DFT results

In experiments on NaCl (Fm-3m), the Poisson's ratio is 0.25 (298 K), the longitudinal speed of sound is 4.6 km/s (halite), the transverse speed of sound is 2.61 km/s (300 K, isotropic average from single-crystal constants) and the Debye temperature is 308 K (mostly from low-temperature calorimetry). Calculations on rock-salt sodium chloride [Fm-3m, no. 225] with PBE yield an isotropic Poisson ratio (VRH) of 0.250, an aggregate compressional wave velocity VP of 4.511 km/s, a transverse elastic wave velocity in the polycrystal of 2.605 km/s and an elastic-constant Debye temperature TD of 301.9 K.
Calculations on antifluorite distrontium silicide with PBEsol (remark: without LO-TO splitting) yield a maximum zone-center phonon frequency (no LO-TO splitting) of 180 1/cm.
Calculations on α-titanium (+1.6% biaxial strain in the (0001) plane, other dimensions held) with WC yield a wavenumber of the lowest-lying optical phonon at the Brillouin zone centre (negative if imaginary) of 129.6 1/cm.
Calculations on cristobalite-type boron phosphate [I-4, no. 82] (+0.5% biaxial strain in the (001) plane) with r2SCAN (remark: doubtful) yield a directionally averaged hole effective mass (harmonic mean) of 3.646 m_e.
In experiments on InN (hexagonal, P63mc), the density is 6.88 g/cm³ (298 K). With r2SCAN, we obtain for rock-salt indium nitride [Fm-3m, no. 225] a crystal density of 8.482 g/cc, a mean nearest-neighbour (NN) spacing of 2.328 Å, a length of lattice vector a of 4.655 Å and an avg. distance from In to its 6 NNs of 2.328 Å.
Experimentally, Si (Fd-3m) has a shear modulus of 65.97 GPa (298 K, quasi-isotropic) and a Young's modulus of 161 GPa (polycrystal). Calculations on beta-tin silicon [I41/amd, no. 141] with PET-OMAD-S (machine-learned potential) yield a Voigt–Reuss–Hill shear modulus of 46.18 GPa, an aggregate Young's modulus Y (VRH) of 121.8 GPa, a C11 of 160.2 GPa, a C12 of 118.8 GPa, a C13 of 71.44 GPa and a C33 of 165.8 GPa.
With PBEsol, we obtain for PbTa2O6 [P-31m] a crystal density of 8.522 g/cc, a mean nearest-neighbour (NN) spacing of 2.053 Å, a length of lattice vector a of 5.322 Å, a lattice constant c of 5.282 Å and a mean distance d_avg of the 6 nearest atoms from the Ta site of 1.991 Å.
Experiment gives Mg0.5Zn0.5O (alloy) a band gap of 4.5 eV (film, metastable solid solution). Calculations on MgZnO2 [P-4m2] with PBE0@PBE yield a computed band gap of 4.48 eV.